Q: What does r2SCAN give for the (010) surface of LaVO3 (Pnma) (remark: may be polar)?
A: The surface formation energy is 1.53 J m-2.

Task: estimate the r2SCAN result for the (101) surface of LaOF (Pnma).
Answer: surface formation energy 0.86 J m-2